Simulation summary

Within r2SCAN, orthorhombic Zr$_{3}$GeN [Cmcm] is found to have a mean Bader effective charge Q$_{B}$ of Zr of 1.29 e, a mean Bader effective charge Q$_{B}$ of Ge of -1.92 e and a mean Bader effective charge Q$_{B}$ of N of -1.95 e. tetragonal Ti$_{2}$CrGe$_{2}$ [P4/mbm] was studied in r2SCAN, where its mean Bader effective charge Q$_{B}$ of Ti equals 1.24 e, its mean Bader effective charge Q$_{B}$ of Cr equals 0.33 e and its mean Bader effective charge Q$_{B}$ of Ge equals -1.41 e. InIr2Te3 [P-3m1] was studied in r2SCAN+rVV10, where its mean Bader effective charge Q$_{B}$ of In equals 0.76 e, its mean Bader effective charge Q$_{B}$ of Ir equals -0.56 e and its mean Bader effective charge Q$_{B}$ of Te equals 0.12 e. rhombohedral ZnNi$_{4}$O$_{8}$ [R$\bar{3}$m] was studied in r2SCAN+U, where its mean Bader effective charge Q$_{B}$ of Zn equals 1.42 e, its mean Bader effective charge Q$_{B}$ of Ni equals 1.48 e and its mean Bader effective charge Q$_{B}$ of O equals -0.92 e.